First-principles data

PET-OMat-S (machine-learned potential) run on SnC11 (space group P-6m2) (remark: doubtful: it includes the strain energy of another functional's geometry) finished: E_f = 1.84 eV atom⁻¹
PET-OMAD-S (machine-learned potential) run on monoclinic Re4S5Se3 (space group Cm) (remark: doubtful: it includes the strain energy of another functional's geometry) finished: E_f = -0.35 eV atom⁻¹
GGA-PBEsol run on trigonal KZnLuH6 (space group P3m1) finished: E_f = -0.17 eV atom⁻¹
GGA-PBEsol run on monoclinic HfNbO4 (space group Pc) finished: E_f = -3.09 eV atom⁻¹
GGA-PBE run on monoclinic Tb2FeSi2 (space group C2/m) finished: E_f = -0.69 eV atom⁻¹
PET-OMat-S (machine-learned potential) run on monoclinic GeSi4C5 (space group Cm) finished: E_f = 0.32 eV atom⁻¹
GGA-PBEsol run on cubic CoGe2TeO6 (space group Fm-3m) (remark: doubtful: it includes the strain energy of another functional's geometry) finished: E_f = -0.69 eV atom⁻¹
GGA-PBEsol run on monoclinic HfGeO4 (space group C2/m) finished: E_f = -2.55 eV atom⁻¹